rock-salt EuSe (space group Fm-3m, No. 225)
functional: r2SCAN+D4
net magnetization: 3.50 μ_B/atom
expt.: saturation moment per atom 3.35 μB (0 K)

C15 LuRh2 (space group Fd-3m)
functional: rev-vdW-DF2
net magnetization: 0.00 μ_B/atom

orthorhombic BCr
functional: HSEsol
remark: in its own antiferromagnetic order
net magnetization: 0.00 μ_B/atom

CuSO4·5H2O (space group P-1, No. 2)
functional: r2SCAN+rVV10
net magnetization: 0.05 μ_B/atom